Computed values

When the reactant adduct of the vapor-phase abstraction step ZrCl4 + SiCl3 → ZrCl3 + SiCl4 (calculated as a doublet) is calculated with ωB97X-D3(BJ), the Zr-Cl distance (bond that the reaction breaks) is 2.33 Å, the Zr-Cl Mayer bond order (bond that the reaction breaks) is 1.09, the Si-Cl distance (bond that the reaction forms) is 3.32 Å and the Si-Cl Mayer bond order (bond that the reaction forms) is 0.04.